First-principles data

[DFT-r2SCAN] Pt2Mo-type MoNi2 (space group Immm), -3% biaxial strain parallel to (001): longest distance from Mo to its first shell of neighbours = 2.579 Å, strain normal to the (001) plane = 2.751 %